Computed values

Within SOGGA, Hf5C4O [R-3m] (-2% uniaxial strain parallel to [11-20]) is found to have a density of electronic states g(E) within roughly 0.2 eV on either side of the Fermi level of 0.276 states/eV per atom.
Within DFT-LDA, ordered Mg0.5Cd0.5S [P3m1] is found to have an atomic volume of 23 A^3/atom.